First-principles data

Calculations on PrYO2F2 [R3m] with PBEsol yield a formation energy of -3.82 eV per atom.

Calculations on RhRu₂ [Cmcm] ((100) plane strained biaxially by -1%) with PBEsol yield a V/N of 13.2 A^3/atom.

Calculations on WCl₆ (tungsten hexachloride) [Im3̄m] ((001) plane strained biaxially by +1%) with LDA yield a strain energy E_s of -0.337 meV/atom and an average in-plane stress (tensile positive) of 0.304 GPa.

Calculations on HfMo₂N₄W [C2/m] with r2SCAN yield an average DOS within approximately ±0.2 eV of the Fermi level of 0.323 states/eV per atom.